Simulation summary

With WC, we obtain for the (11-20) surface of MgHgSe2 (space group P3m1) (4.3 Å film) a surface formation energy of 0.32 J m⁻².
Calculations on the (100) surface plane of AgCuAl2 (space group Imm2, no. 44) (slab thickness = 4.4 Å) with r2SCAN (remark: doubtful: it includes the strain energy of another functional's geometry) yield a surface formation energy of 1.21 J m⁻².
With PBE, we obtain for the (11-20) surface of TaSiC2 (space group R3m) (6.4 Å film) (remark: doubtful: it includes the strain energy of another functional's geometry) a surface formation energy of 1.85 J m⁻².
Calculations on the (11-20) surface plane of VTaC2 (space group R-3m, no. 166) (slab thickness = 7.7 Å) with PBE yield a surface formation energy of 3.20 J m⁻².